crystal & space group & case & method & remark & result \\
\hline
diamond-cubic germanium & - & copper on a lattice site, at the measured lattice, charge 0, spin 1/2, about Cs symmetry, nucleus: Cu with 4 Ge at 2.30 to 2.38 Å, part of the defect and with the most spin & HSE & not checked against measurements; probably depends on the cell's size; sensitive to the k-mesh; rough, as it's sensitive to the k-mesh & quadrupole coupling eQVzz/h of ⁶³Cu 42.7 MHz; field-gradient asymmetry η 0.71 \\
alpha-quartz silica & - & germanium substituting for silicon next to interstitial copper, charge +2, spin 1/2, about C1 symmetry, nucleus: Cu with 4 O at 1.88 to 2.24 Å, part of the defect and with the most spin & HSE & not checked against measurements & quadrupole coupling eQVzz/h of ⁶³Cu -80.4 MHz; field-gradient asymmetry η 0.68 \\
monoclinic hafnia & P2$_{1}$/c, no. 14 & strontium substituting for hafnium next to interstitial copper, charge +2, spin 1/2, about C1 symmetry, nucleus: Cu with 4 O at 1.81 to 1.83 Å and 2 Hf at 2.58 to 2.59 Å, part of the defect, 3.7 Å from the atom with the most spin & PBEsol on HSE06 geometries & not checked against measurements & quadrupole coupling eQVzz/h of ⁶³Cu 39.3 MHz \\
rutile GeO2 & P42/mnm & Cu on Ge's site, charge +1, spin 2, about C2v symmetry, nucleus: Cu with 6 O at 1.90 to 1.98 Å, part of the defect and with the most spin & DD-PBE0 on HSE06 geometries & not checked against measurements; the sign means little, as η is near 1 & quadrupole coupling eQVzz/h of ⁶³Cu -8.42 MHz \\